Calculated properties

* Ba3Ir4In4 (I-42m): BEEF-vdW N(E) within ~0.4 eV of E_F 0.704 states/eV per atom
* K2OsO2Cl4 (I4/mmm), (101) surface, 21.7 Å thin film: DFT (r2SCAN) calculated lowest direct bandgap 1.973 eV